Computed values

Calculations on RuMn₂Ge (F4̄3m) with r²SCAN+DMFT at 600 K with a fixed double counting, paramagnetic yield a PM-state E_gap (DMFT) of 0.0 eV, a max. local √⟨m_z²⟩ (DMFT) of 3.22 μ_B and a DMFT persistent local moment of 2.91 μ_B.